First-principles data

surface obtained by adding 1.2 H atoms per nm² to bare W(110), recoil ejection of W from the surface, θ = 0° kick along the outward normal to W, anchored by 10 W-W and 1 W-H bonds, 1.10 Å below the highest atom, 0.85 nm² cell, 0 K
functional: r²SCAN molecular dynamics
remark: not checked against measurements; the free atom's calculated spin isn't the real one's
outward kinetic energy left to the W once it has escaped (estimated after a recoil of 11.1 eV): 0.44 eV
outward kinetic energy left to the W once it has escaped (estimated after a recoil of 14.34 eV): 3.82 eV